| Formula | Functional | per-defect segregation energy [eV] | Grain boundary energy [J m-2] | GB excess volume [Å] |
|---|---|---|---|---|
| Σ5(210) grain boundary in Cu with a vacancy at the tight site in a 4-fold supercell | PET-MAD (a learned potential) | -0.87 | 1.06 | 0.307 |